First-principles data

When Mn₂CuAuIn₈ [P422, No. 89] is calculated with PET-OMat-S (machine-learned potential), the average volume per atom is 20.7 Å^3/atom.